Computed values

r2SCAN+U+rVV10 gives SnVI<sub>4</sub> (No. 12) a m(V) of 2.71 Bohr magnetons.
DFT (r2SCAN) predicts that the RbH<sub>2</sub>PO<sub>2</sub> (100) surface (No. 62) (H termination above RbPO<sub>2</sub>) has a H surface-atom displacement along the outward normal, referenced to the slab center of -0.04 Å.
r2SCAN+rVV10 predicts that the Pb<sub>7</sub>SnTe<sub>8</sub> (100) surface (No. 225) (Pb<sub>3</sub>SnTe<sub>4</sub> termination above Pb<sub>4</sub>Te<sub>4</sub> and, on the other side, Pb<sub>4</sub>Te<sub>4</sub> termination above Pb<sub>3</sub>SnTe<sub>4</sub>) has a mean surface energy γ of 0.34 J/m^2 and an average isotropic surface stress (positive = tensile) of 0.0 N/m.
r2SCAN+rVV10 gives AlPoBr (No. 14) an E<sub>exfol</sub> of 12.8 meV/Å^2, an E<sub>exfol</sub>/atom of 64 meV atom⁻¹, a depth of the monolayer valence band maximum below the vacuum level of 6.20 eV and an electron affinity (EA) of a single layer of 3.17 eV.
DFT (r2SCAN) gives the Nb<sub>4</sub>MoSb<sub>4</sub> (310) surface (No. 87) (Sb (out of NbSb) termination above Nb, Sb, Nb (out of NbSb) and Mo) an average surface stress (f<sub>xx</sub> + f<sub>yy</sub>)/2 (positive in tension) of 0.8 N/m.
DFT (r2SCAN) gives the La<sub>2</sub>Pd<sub>2</sub>In (110) surface (No. 127) (a half-occupied layer of Pd termination above La<sub>2</sub>Pd<sub>2</sub>) a work function φ of 3.6 eV.
DFT (r2SCAN) predicts that the Cu<sub>2</sub>Si (110) surface (No. 71) (Cu<sub>2</sub>Si termination above Cu<sub>2</sub>Si) has an average surface stress (f<sub>xx</sub> + f<sub>yy</sub>)/2 (positive in tension) of 2.5 N/m.
hybrid DFT (HSE06) gives Va<sub>Ga</sub>-mediated Ge<sub>Ga</sub> diffusion in GaAs (-2 charge state) (remark: this method missed its lab check) an energy barrier for migration in three dimensions of 2.38 eV.